First-principles data

Compound & Space group & Case & Theory & Result \\
\hline
Ga4Al3N4As3 & Cm & on the lattice of Ga4Al3N4P3 & PBE+D4 & DOS near E$_{F}$ (about ±0.4 eV) 0.060 states/eV per atom \\
V2O5 & - & sheet, +2.4% uniaxial strain along a shortest lattice vector & DFT-PBE & calculated lowest direct band-gap energy E$_{dir}$ 2.304 eV \\
Co2SiO4 & Fd-3m & -1% uniaxial strain along [001] & rigid-ion Morse (force field) & strain-induced change in total energy 0.627 meV/atom; tension-positive uniaxial stress -2.091 GPa \\
trigonal TiSiO$_{4}$ & P$\bar{3}$m1, No. 164 & - & DFT (LDA) & electron band mass 1.17 m0 \\